extra O atom at an interstitial site near the amorphous Al2O3/amorphous InGaZnO4 interface, d = 4.4 Å from interface 1 into a-InGaZnO4, bonding: 2 O (q = +2), 2 Ga + 1 Zn (q = -2), E_F = VBM of a-InGaZnO4, reference: molecular O2 / HISS (remark: one site in one model; includes a wider rearrangement of the stack; its depth differs with its charge; not checked against measurements) / formation energy of the defect with charge q = +2 -2.13 eV
Hf(MeCp)2(NH) adsorbed on Hf/N-terminated HfN(100) / RPBE//rev-vdW-DF2 (remark: the same calculation in rev-vdW-DF2 missed its lab check; an adsorbate's ring lies on the surface, and has nearly left its metal) / E_f (vs. Hf(s), CH4(g), NH3(g), H2(g)) 12.45 eV
cyclo[C(CHCH3)CH(O)CHCHCH](ads) on Rh(100) / rev-vdW-DF2 (remark: this method missed its lab check) / formation energy taking CH4(g), H2O(g) and H2(g) as reference states 5.57 eV
oxygen vacancy near the interface between Al2O3 and In-terminated InP(001), 3.3 Å into the amorphous Al2O3 from interface 2, the lower cation-terminated (001) face of InP against Al2O3, at a site bonded to 3 Al, Fermi level at the VBM of InP, against O2 molecules / DFT-r2SCAN (remark: one site in one model; not checked against measurements) / formation energy of the defect with charge q = +1 6.00 eV / formation energy of the defect with charge q = 0 6.75 eV
Zr(N(CH3)2)3 adsorbed on Al-terminated D023-ZrAl3(110) / rev-vdW-DF2 (remark: this method missed its lab check) / E_f (vs. Zr(s), CH4(g), NH3(g), H2(g)) 1.91 eV
W on Si's site near the interface of pseudomorphic Si0.75Ge0.25 on Si(001), 2.1 Å into the Si0.75Ge0.25 from interface 1, at a site bonded to 4 Si, Fermi level at the VBM of Si0.75Ge0.25, against bcc W and Si / HISS (remark: one site in one model; a hybrid's energy for a metal is a doubtful reference; not checked against measurements) / formation energy of the defect with charge q = 0 3.94 eV / formation energy of the defect with charge q = -1 5.05 eV
SiH3SiH2SiH2 on Co/Si-terminated CoSi(100) with preadsorbed Cp (1.9 nm⁻²), supercell area of 1.56 nm² / rev-vdW-DF2 (remark: this method missed its lab check on clean surfaces; an adsorbate has partly split) / formation energy w.r.t. SiH4(g) + H2(g) -3.12 eV
Ni(CH2CHCH2)Cp adsorbed on Ni/Si-terminated NiSi(111) precovered with 4.3 I per nm², supercell area of 1.16 nm² / rev-vdW-DF2 (remark: this method missed its lab check on clean surfaces) / E_f relative to CpNi(allyl)(g) -0.85 eV